First-principles data

| Formula | Symmetry | Case | Method | Remark | Result |
|---|---|---|---|---|---|
| RbK2H2F | I4/mmm | - | DFT-PBEsol | - | harmonic mean of the directional hole effective masses 1.315 m0; shear modulus (VRH average) 12.43 GPa; isotropic Young's modulus in the Voigt–Reuss–Hill (VRH) scheme 30.70 GPa; C11 35.78 GPa; C12 15.09 GPa |
| Cs2BiF6 | P-3m1 | (10-10) surface plane, 5.6-Å-thick slab | DFT-HSE06 | doubtful: the average over energy may be far from the value at the Fermi level itself, and can even change the other way | electronic density of states near the Fermi level (within about 0.2 eV) 0.524 states/eV per atom |
| MgTiCu4In2 | P4/mmm | hafnium substitutional on titanium (HfTi), substituted fraction x = 1/4 | DFT-r2SCAN | - | ΔE_sub -0.1 eV |
| Ca4PdIn | C2/c | (110) surface, 14.5 Å film | r2SCAN+rVV10 | - | electronic density of states near the Fermi level (within about 0.2 eV) 0.607 states/eV per atom |
| HfZrSn2S8 | C2/m | - | DFT-PBEsol | - | harmonic mean of the directional hole effective masses 0.341 m0; E_mix (ref. ZrSnS4 and HfSnS4, both Imma) 0.137 meV/atom |
| LaVO4 | I41/a | (001) surface, 14.8 Å film | r2SCAN+SOC | doubtful: it includes the strain energy of another functional's geometry | surface energy γ 0.7 J/m^2 |
| RbUAuSe3 | Cmcm | (110) surface plane, 11.9-Å-thick slab | DFT-PBEsol | - | electronic density of states near the Fermi level (within about 0.2 eV) 1.007 states/eV per atom; spin polarization near the Fermi level 100 %; largest local magnetic moment (spin contribution) 1.957 μB |
| Ag2CdBr4 | Fmm2 | - | GFN1-xTB (tight binding) | - | V/N 34 Å³/atom |